Calculated properties

Crystal & System & Method & Remark & Fermi contact coupling A$_{iso}$ of ¹⁷O [MHz] & Principal ¹⁷O HFCC (smallest in magnitude) [MHz] & Principal ¹⁷O HFCC (middle in magnitude) [MHz] & Principal ¹⁷O HFCC (largest in magnitude) [MHz] \\
\hline
amorphous In-Ga-Zn oxide (In:Ga:Zn = 2:1:1) & O atom (neighbours Ga at 1.86 Å (which has 4 O), Ga at 1.93 Å (5 O), In at 2.20 Å (4 O); 3.37 Å from the defect) at an O vacancy (charge +1; the missing O was bonded to 2 In and 1 Ga; nearest metals In at 2.0 Å, In at 2.1 Å, Ga at 2.8 Å, Zn at 3.7 Å and Ga at 3.8 Å) & HSE06 on r2SCAN geometries & not checked against measurements; a learned potential made the glass; this form is never the stable one in HSE06 & -43.1 & -33.2 & -33.4 & -62.7 \\